Simulation summary

Compound; Symmetry; Theory; Mean Bader basin volume (La) [Å³]; Mean Bader basin volume (Ti) [Å³]; Mean Bader basin volume (Ge) [Å³]
tetragonal LaTiGe; P4/nmm, tetragonal; DFT (r2SCAN); 27.0; 14.2; 30.3